Simulation summary

* RbPtGe2Sb (I4mm), (103) surface: r²SCAN+rVV10 surface energy γ 0.63 J m⁻²
* Ru₃Ni₃ScP₄ (P6̄): r2SCAN decomposition energy ΔEd (compound minus competing phases) 3 meV atom⁻¹, D(EF) 0.50 per eV per atom
* Ca2DySi3 (Pnma): r2SCAN density 3.96 g cm⁻³, decomposition energy ΔEd (compound minus competing phases) 25 meV atom⁻¹, D(EF) 0.37 per eV per atom
* Os₂YSi₂ (I4/mmm): r²SCAN+rVV10 heat of formation -0.77 eV/atom